[ωB97X-D3(BJ)] gas-phase conversion of TiI4 to Ti(PH2)I3 via protonolysis by PH3 with release of HI: length of the first reactant's titanium–iodine bond undergoing reaction = 2.49 Å, first-reactant Mayer bond order for the Ti–I bond that undergoes reaction = 1.33, q(Ti) (Hirshfeld, reactant 1) = 0.17 e, internuclear distance of the reacting H–P bond in the second reactant = 1.42 Å, BO_Mayer(H–P) of the reacting bond in reactant 2 = 0.98